Computed values

According to rev-vdW-DF2, the band of the O-H stretch of hydrogen-bonded OH bonded to Si (the lower in wavenumber of 2 such; one mode per cell) at the reacting site before the step O-H* + (O)2Hf(C5H5)(NMe2)* → (O)3Hf(C5H5)* + HNMe2 (earlier: HfCp(NMe2)3 binds at O-H and loses NMe2 as HNMe2, then the grafted group loses NMe2 as HNMe2 to another O-H) on amorphous SiO2 with 4.1 OH per nm² (1.5 nm² cell) (remark: not checked against measurements; one small patch, and a learned potential made the glass) has a per-cell infrared absorption intensity for light polarized normal to the surface of 0.1 km/mol.